Q: What does r²SCAN give for B6SbP5 (space group P31m) (remark: doubtful)?
A: The static εr is 9.5.

Q: What does r²SCAN+D4 give for BeMgZn2S4 (space group P-42m)?
A: The static εr is 7.8.

Q: What does GGA-PBEsol give for AcTlSe2 (space group R-3m)?
A: The static εr is 20.2.

Task: estimate the GGA-PBEsol result for Cs2NaSbSe4 (space group I-42m).
Answer: static εr 8.1

Task: estimate the GGA-PBEsol result for Rb3LuCl6 (space group R-3).
Answer: static εr 6.1

Q: What does r²SCAN give for CaPbCdO2ICl (space group Cm)?
A: The static εr is 12.3.

Task: estimate the r²SCAN result for PbSiO3 (space group Pm-3m) (remark: doubtful: two programs disagree under PBEsol).
Answer: static εr 99.4

Task: estimate the r²SCAN result for Mg2Cd2SeS3 (space group P1).
Answer: static εr 9.0

Task: estimate the r²SCAN result for Mg2Zn2S3Se (space group Pm) (-0.8% uniaxial strain along [010]).
Answer: static εr 7.6

Task: estimate the r²SCAN result for tolovkite (IrSbS) (space group P2_13).
Answer: static εr 18.8

Task: estimate the GGA-PBEsol result for LiTiRuBi (space group F-43m) (remark: doubtful).
Answer: static εr 41.9

Task: estimate the r²SCAN result for CuAl3As2S2 (space group P-4m2).
Answer: static εr 9.3

Task: estimate the GGA-PBEsol result for NaLi5H4At2 (space group C222) (remark: doubtful: two programs disagree under PBEsol).
Answer: static εr 21.8

Q: What does SOGGA11 give for IrPTe (space group P2_13)?
A: The static εr is 23.4.

Task: estimate the GGA-PBEsol result for Tl3CO3F (space group P63/m).
Answer: static εr 24.6

Task: estimate the r²SCAN result for KHS (space group P2_1/m) (+2.4% biaxial strain in the (001) plane, other dimensions held).
Answer: static εr 6.4

Task: estimate the r²SCAN result for LiZnPO4 (space group I-4) (+1% uniaxial strain along [100], other dimensions held).
Answer: static εr 5.6

Task: estimate the r²SCAN result for LiCd2AlSe4 (space group I-4) (at 4 GPa).
Answer: static εr 8.1

Q: What does r²SCAN give for NaBa4CuC2O10 (space group I-42m) (at 6 GPa)?
A: The static εr is 11.9.

Q: What does r²SCAN give for RbScTe2 (space group R3m)?
A: The static εr is 13.8.

Q: What does r²SCAN give for CdIn2S4 (space group I-42m)?
A: The static εr is 9.0.
In experiments on CdIn2S4 (Fd-3m), the static permittivity is 17.

Q: What does r²SCAN give for Ba2Cu2STe2 (space group C2/m) (remark: doubtful)?
A: The static εr is 15.8.

Task: estimate the GGA-PBEsol result for wurtzite GaN (space group P63mc) (+3% biaxial strain in the (11-20) plane).
Answer: static εr 11.3
When unstrained GaN (wurtzite, P63mc) is measured, the static permittivity is 8.9.

Q: What does r²SCAN give for GaPSSe3 (space group P1)?
A: The static εr is 8.8.